DFT results

Al2RuZr (space group F-43m) was studied in SCAN, where its mean atomic volume equals 16 A^3/atom.